DFT results

PET-OMat-S (machine-learned potential) gives D022 TaNi3 ((100) plane strained biaxially by +1.2%) (remark: without LO-TO splitting) a top optical phonon of 242 cm-1.
GGA-PBEsol predicts that Ag2 Sc1 Y1 in P4/mmm, No. 123 has a longitudinal speed of sound in a polycrystal of 4.210 km/s, a transverse speed of sound in a polycrystal of 2.076 km/s and an elastic Debye temperature of 250.8 K.
HSE predicts that CdAl4P4Te in R3m (+2% uniaxial strain along [11-20]) has a computed band gap of 0.78 eV.
HSEsol predicts that Ag2 Mg1 Se4 Sn1 in I-42m, No. 121 has an elastic Debye temperature of 185.7 K.